Computed values

We ran ωB97M-V/SMD//B3LYP-D4 with no outer waters and a literature proton hydration energy on the protolytic equilibrium [Cu(OH)₂(H₂O)₃] ⇌ H⁺ + [Cu(OH)₃(H₂O)]⁻ + H₂O in aqueous medium (remark: this method missed its lab check; the method's mean absolute error on like measurements is 4.1 log units) and found that its pKa at 25 °C is 9.7 and its standard Gibbs energy of reaction at 25 °C is 55.4 kJ/mol. When GeH₄ on the 2×1 reconstructed Ge(100) surface terminated by one Cl per dimer atom (intact molecule, surface coverage 0.78 nm^-2) is calculated with r²SCAN+rVV10, the deformation energy of the surface is 0.00 eV, the deformation energy of the adsorbate is 0.00 eV, the interaction energy of the deformed adsorbate and surface is -0.14 eV, the nonlocal dispersion term of the adsorption energy is -0.10 eV, the zero-point energy change on adsorption is 0.02 eV and the highest harmonic wavenumber of the adsorbate is 2180 cm-1. When an O atom (bonded to 2 Ga and 1 Zn; 3.98 Å from the defect) at interstitial H (charge -1; as H on metal; nearest metals Ga at 1.7 Å, Zn at 1.9 Å, Ga at 2.4 Å, Ga at 2.6 Å and Ga at 3.2 Å) in amorphous phase of InGaZnO₄ (3 K/ps quench) is calculated with DFT-r2SCAN (remark: not checked against measurements; a learned potential made the glass; usually not the lowest form at this charge; without the cell's charged background, about 0.2 eV higher per unit of positive charge; with the core hole its sign may differ), the initial-state O 1s binding-energy shift (relative to its element's mean in the defect-free film) is 0.02 eV and the initial-state O 1s binding-energy shift (relative to the same atom without the defect) is -0.09 eV. When the reaction O-H* + HfCp(OMe)3 → O-Hf(OMe)3* + CpH (HfCp(OMe)3 = (cyclopentadienyl)trimethoxohafnium) on Cu₂O(100) with a bridging OH density of 5.6 nm⁻², as a model of the native oxide on Cu (1.43 nm² surface unit cell) is calculated with rev-vdW-DF2//r²SCAN+rVV10 (remark: r2SCAN+rVV10 missed its lab check on barriers), the activation barrier (from the adsorbed state) is 0.79 eV and the transition-state energy (relative to the separated reactants) is -0.13 eV. When gaseous FeH2(CO) (name: carbonyldihydridoiron) is calculated with B2GP-PLYP-D3(BJ)//ωB97X-D3(BJ) (remark: not checked against measurements; a ground state's spin is unsure; spin-contaminated), the adiabatic electron affinity is 1.37 eV. When the Ge–H bond-breaking reaction of Ge(SiH₃)(OH)₂–H, a cluster model for SiGe, with HF₂⁻(aq) (3 added explicit waters, c(etchant) = 1 mol/L, along the associative path) is calculated with ωB97M-V/SMD//B3LYP-D4 (remark: this method missed its lab check; ωB97M-V's barriers for Ge and SiGe are far above those from measured etch rates), the Gibbs energy barrier at 25 °C (largest rise from the reactants or any minimum reached first) is 107.8 kJ/mol, the log10 of the Eyring rate per bond in s⁻¹ (25 °C, 1 mol/L of etchant) is -6.1 and the log10 of the second-order Eyring rate constant per bond in L mol⁻¹ s⁻¹ (25 °C, dilute limit) is -6.1. When gaseous Re(OH)4 (name: tetrahydroxorhenium) is calculated with binary-encounter-Bethe (BEB) theory on Hartree-Fock orbitals with an ωB97M-V threshold (remark: not checked against measurements; its ionization threshold is unsure; Hartree-Fock's electronic state may differ from DFT's), the electron-impact ionization rate coefficient (Maxwellian electrons, kT = 2 eV) is 2e-16 m³/s, the electron-impact ionization rate coefficient (Maxwellian electrons, kT = 3 eV) is 1.6e-15 m³/s, the electron-impact ionization rate coefficient (Maxwellian electrons, kT = 5 eV) is 1.1e-14 m³/s and the electron-impact ionization rate coefficient (Maxwellian electrons, kT = 10 eV) is 6.5e-14 m³/s. We ran PBEsol ΔSCF on r²SCAN geometries on an O monovacancy in quartz (silicon(IV) oxide) (P3₂21, trigonal) (charge 0, atom: Si with 3 O at 1.63 to 1.64 Å and 1 Si at 2.41 Å, 1.4 Å from the defect) (remark: such values missed their lab check; the frozen core may make Si's shifts 10 to 20% too large) and found that its core-level Si 2p binding-energy shift (relative to the perfect crystal) is -0.56 eV. When the decomposition of surface-bound SiF₃CH₃ to surface-bound CH₃ and SiF₃ on silicon-terminated NiSi₂(111) is calculated with RPBE//rev-vdW-DF2, the energy of the transition state relative to the gas-phase reactant is 2.21 eV. When a free-standing 2.95 nm thick (110) film of RhAl (Pm-3m) (14 atomic layers, 300 K, current along [1-10]) is calculated with DFT-r2SCAN (remark: not checked against measurements), the ballistic conductance per width is 13.6 G₀/nm, the ballistic conductance per cross-sectional area is 0.358 ×10¹⁵ S/m², the ratio to the bulk's ballistic conductance per area is 0.871 and the ratio to the bulk's conductivity (at the same constant relaxation time) is 0.764. When a surface Al atom (bonded to 6 Ru and 4 Al, and to Cl and Si of the adsorbate; level with the adsorbate-free surface's top heavy atom) beside reacted SiCl2 (split into ClSi (on Al and Ru) and Cl (on Al and Ru)) on bare RuAl(110) (coverage 1.00 per nm²) is calculated with RPBE ΔSCF on r²SCAN+rVV10 geometries (remark: its lab check passed, but had no case like this; its calibration, in a metal, may not carry over; other products may be lower), the core-level Al 2p3/2 binding energy (from the Fermi level, calibrated to one measured line) is 72.65 eV. When CH₂C(O)CHCHCHCH on Rh(111) is calculated with rev-vdW-DF2, the shortest bond from adsorbate C to surface Rh is 2.04 Å, the shortest bond from adsorbate O to surface Rh is 2.09 Å, the longest C-C bond length within the adsorbate is 1.47 Å and the C-O bond length within the adsorbate is 1.33 Å. We ran scalar-relativistic ωB97M-V on an isolated Ni⁰–Bi⁰ atom pair (lowest state found, head-on (180° c.m. scattering), c.m. energies) (remark: not checked against measurements; lacks spin-orbit coupling, which matters here) and found that its distance of closest approach (at 1 eV) is 1.932 Å, its distance of closest approach (at 3 eV) is 1.830 Å, its distance of closest approach (at 10 eV) is 1.637 Å, its distance of closest approach (at 30 eV) is 1.410 Å, its distance of closest approach (at 100 eV) is 1.147 Å and its distance of closest approach (at 300 eV) is 0.909 Å. We ran r²SCAN + T-matrix and Boltzmann transport on P-site F in gallium monophosphide (neutral, off-site F, vacancy–interstitial-like, defect concentration 1×10²⁰ cm⁻³, 300 K, RTA) (remark: this method missed its lab check) and found that its phonon frequency (below which 50% of the heat is carried) is 1.2 THz and its phonon mean free path (below which 50% of the heat is carried) is 680 nm. We ran RPBE//rev-vdW-DF2 on CH₂CNH on Si-terminated CoSi₂(111) (remark: the same calculation in rev-vdW-DF2 missed its lab check on binding energies) and found that its harmonic free energy of adsorption at 10 Pa (200 °C) is 0.10 eV, its harmonic free energy of adsorption at 10 Pa (300 °C) is 0.39 eV and its harmonic free energy of adsorption at 10 Pa (400 °C) is 0.67 eV. We ran r²SCAN on r²SCAN+rVV10 geometries on one NH3 molecule in glassy phosphosilicate network of composition Si₃₂P₄O₇₄ with 0.125 P atoms per Si (most stable site in a single supercell, center 2.26 Å from the nearest unperturbed host atom, shortest guest–host distance d(N–Si) = 2.00 Å) (remark: not checked against measurements; the glass is a bond-switching model) and found that its solution energy (from the free gas, negative if bound) is -0.56 eV. We ran binary-encounter-Bethe (BEB) theory on Hartree-Fock orbitals with an ωB97M-V threshold on gaseous Zr(OMe)4(NH3) (name: amminetetramethoxozirconium) (remark: not checked against measurements; Hartree-Fock's electronic state may differ from DFT's) and found that its total electron-impact ionization cross section at 10 eV is 0.234 Å², its total electron-impact ionization cross section at 12 eV is 1.02 Å², its total electron-impact ionization cross section at 15 eV is 3.08 Å², its total electron-impact ionization cross section at 20 eV is 7.80 Å², its total electron-impact ionization cross section at 30 eV is 15.6 Å² and its total electron-impact ionization cross section at 50 eV is 22.7 Å². When a Cl atom (in Cl2HMoO2; bonded to Mo; accepting an H bond from O; one of 2 alike) of reacted MoO2Cl2 (split into Cl2MoO (on Ge and H) and O (on Ge and Si)) on Si₀.₅Ge₀.₅(100) with Si–OH and Ge–H on every dimer, alternating sides along the dimer row (surface coverage 0.82 nm⁻²) is calculated with r²SCAN+rVV10 (remark: one random arrangement of the alloy; other products may be lower), the bond length Cl-Mo is 2.37 Å, the hydrogen-bond length from H to its acceptor (accepted from O) is 2.37 Å and the height above the adsorbate-free surface's top heavy atom is 0.9 Å. When hexafluoroacetylacetone (enol) adsorbed on bare TiN(100) (1.16 nm² cell) is calculated with transition-state theory on r²SCAN+rVV10 (remark: not checked against measurements), the Arrhenius activation energy of molecular desorption (250 °C) is 3.29 eV, the log10 of the prefactor of molecular desorption in s⁻¹ (250 °C) is 19.3, the log10 of the rate constant of molecular desorption in s⁻¹ (150 °C) is -19.8, the log10 of the rate constant of molecular desorption in s⁻¹ (250 °C) is -12.3, the log10 of the rate constant of molecular desorption in s⁻¹ (350 °C) is -7.3 and the log10 of the rate constant of molecular desorption in s⁻¹ (450 °C) is -3.6. We ran DFT-PBEsol on Cu2 Hf1 P2 (P-3m1, trigonal) (r2SCAN lattice parameters and atomic positions) and found that its mean Fermi velocity is 6.36 ×10⁵ m/s. We ran r²SCAN+rVV10 on tetragonal (P42/nmc) ZrO2 with Fe on 6.25% of the cation sites and compensating vacancies on 1.56% of the O sites (stress-free, one quasi-random Zr30Fe2O63 cell) (remark: the cell is held, and may deform if free) and found that its mean Born effective charge of Fe is 3.56 e, its mean Born effective charge of Zr is 5.43 e and its mean Born effective charge of O is -2.70 e. When a slab model of the tetragonal ZrO₂ (112) surface (P42/nmc, free-standing, 8 cation layers) ((a, b, c) = (3.6, 3.6, 5.2) Å for indexing, 2:1 Cl-for-O exchange on both faces, 1 O replaced per face per 37 Å² cell) is calculated with r²SCAN+rVV10 (remark: not checked against measurements; it may have no barrier to the lower form; only metastable), the surface energy (mean of both faces, relative to the crystal and free HCl and H2O at 0 K) is 0.68 J/m2, the energy relative to the bulk monoclinic (P21/c) phase and free HCl and H2O at 0 K is 258.2 meV per cation, the energy change from the bare film (per O replaced by 2 Cl, taking up HCl and giving off H2O, negative if favorable) is -2.903 eV, the energy above the lowest structure found for this film is 28 meV per cation, the magnitude of the difference between its faces' vacuum levels is 0.00 eV and the change in ionisation energy from the bare film (from the bulk band edge, mean of both faces) is 2.90 eV. We ran transition-state theory on CCSD(T)//PBE0-D3(BJ) with Lindemann falloff on the gas-phase reaction CH3C(CH2)OH → CH3CCH + H2O (remark: the same calculation in ωB97M-V missed its lab check on main-group rates) and found that its log10 of the rate constant in s⁻¹ (300 °C, in 100 Pa of N2) is -16.5. We ran ωB97M-V//ωB97X-D3(BJ) on dissociative ionization of gaseous W(CO)₃(NH₃) by electron impact to give W(CO)₃ + NH₃⁺ + 2 e⁻ (remark: not checked against measurements) and found that its thermochemical threshold energy at 0 K is 11.71 eV. When Mo(C6H6)2 adsorbed on a full inhibitor layer of acetic acid (bound by AcOH + NH2* → C2H3O2* + NH3; 4.3 per nm²), less one molecule per cell, on amorphous Si₃N₄ with 4.3 NH₂ and 4.3 NH per 100 Å² of surface (1.16 nm² surface unit cell) is calculated with transition-state theory on optB88-vdW//r²SCAN+rVV10 (remark: not checked against measurements; a structure isn't fully relaxed; one patch of a glass that a learned potential made; the slab has a lower form; with estimated vibrations), the Arrhenius activation energy of molecular desorption (250 °C) is 0.92 eV, the log10 of the rate constant of molecular desorption in s⁻¹ (150 °C) is 5.5, the log10 of the rate constant of molecular desorption in s⁻¹ (250 °C) is 7.6 and the log10 of the rate constant of molecular desorption in s⁻¹ (350 °C) is 9.0. We ran r²SCAN on r²SCAN+rVV10 geometries on one CO2 molecule in a-SiO₂ (1 OH per 6 Si, Si₃₆O₇₅H₆ supercell) (at the limiting aperture of a single model cell, centered 2.14 Å from the closest atom of the undeformed glass, with a nearest contact of 1.83 Å from diffusant O to network H) (remark: not checked against measurements; the glass is a bond-switching model; a lower path may be missing) and found that its barrier to permeation (highest point of the easiest path through the glass, relative to the free gas) is 0.53 eV and its barrier to diffusion (highest point of the easiest path through the glass, relative to the lowest site) is 0.83 eV. When the reaction BBB* → B2* + B* on Mo(321) is calculated with rev-vdW-DF2 (remark: not checked against measurements), the reaction energy (each species adsorbed separately) is 0.59 eV. We ran ωB97M-V/C-PCM//B3LYP-D4 on water attack on a SiF₃-CH(SiH₃)₂ cluster representing SiC or SiCO with Si–C bond rupture in aqueous medium (associative reaction in pure water with 3 more waters included explicitly) (remark: this method missed its lab check; the change with temperature is unreliable) and found that its log10 of the Eyring rate per bond in s⁻¹ (80 °C, in pure water) is -11.3 and its log10 of the Eyring rate per bond in s⁻¹ (160 °C, in pure water) is -8.4. When Ta(CH₂)(CH₃) on Al-terminated Al₃Ta(110) is calculated with r²SCAN+rVV10//rev-vdW-DF2 (remark: the same calculation in rev-vdW-DF2 missed its lab check), the formation energy (against Ta(s), CH4(g) and H2(g)) is 2.17 eV. We ran RPBE//r²SCAN+rVV10 on the reaction Sn(acac)* + Hacac(g) → Sn(acac)2* + H* (on O) at a top Sn atom (originally bonded to 5 O) on bare r-SnO₂(110) (r = rutile) (surface unit cell of 1.29 nm²) (remark: not checked against measurements; a state may be metastable; sensitive to the slab's thickness) and found that its reaction energy of the ligand's uptake is 1.07 eV. When the reaction SiH2Cl2* → SiHCl2* + H* on Co/Si-terminated CoSi(100) precovered with 20.5 Co per nm² (1.17 nm² cell) is calculated with rev-vdW-DF2 (remark: this method missed its lab check on clean surfaces' barriers; the saddle is mainly another motion than the bond's breaking; further bonds break past the saddle), the energy of the transition state relative to the gas-phase reactant is -0.59 eV. We ran transition-state theory on r²SCAN+rVV10 on methylsilane adsorbed on Si(110), with one H on each top Si atom (1.25 nm² cell, gas at 10 Pa) (remark: not checked against measurements) and found that its log10 of the equilibrium fractional coverage by the intact molecule, ignoring reactions (250 °C) is -9.1.